Simulation summary

[r2SCAN] Cu atom inserted into amorphous Na2Si2O5, net charge -1, mean of per-cell minimum-energy sites (remark: this method missed its lab check; a learned potential made the glass): distance from Cu to its nearest atom = 1.91 Å
[r2SCAN] Cu atom inserted into amorphous AlN, net charge +1, mean of per-cell minimum-energy sites (remark: this method missed its lab check; a learned potential made the glass): distance from Cu to its nearest atom = 1.84 Å